compound	symmetry	method	result
tetragonal Hf2NbCo	P4/mmm, no. 123	r2SCAN	average atomic basin volume of hafnium from Bader analysis 15.9 Å³; average atomic basin volume of niobium from Bader analysis 22.2 Å³; average atomic basin volume of cobalt from Bader analysis 18.1 Å³
Ca6Te5	C2/m	HSE06	theoretical band gap E_g 0.76 eV
cubic V6CrSn	Pm-3, no. 200	r2SCAN	ΔH_f -0.02 eV per atom
hexagonal Sc4Al3	P6/mmm, no. 191	r2SCAN	elastic stiffness constant C11 159 GPa; elastic stiffness constant C12 44.0 GPa; elastic stiffness constant C13 47.2 GPa; elastic stiffness constant C33 103 GPa; elastic stiffness constant C44 44.7 GPa
cubic Rb4CoH6	Im-3m, no. 229	r2SCAN	D(E_F) 0.17 per eV per atom
tetragonal CrNi8	I4/mmm, no. 139	r2SCAN	ΔH_f 0.03 eV per atom
monoclinic Tl2SrNb2O7	C2/m, no. 12	r2SCAN + SOC	spin splitting ΔE_VB 0.00 meV; valence-band linear Rashba/Dresselhaus spin-splitting coefficient 0.00 eV Å; CB spin splitting 0.00 meV; conduction band spin splitting parameter α_c 0.00 eV Å
LaPtSn	P-62m	r2SCAN	shear modulus μ 46.9 GPa; E 122 GPa; lateral contraction ratio ν 0.30; density ρ 10.5 g/cm^3; bulk modulus of elasticity 100 GPa; universal anisotropy index A^U 0.09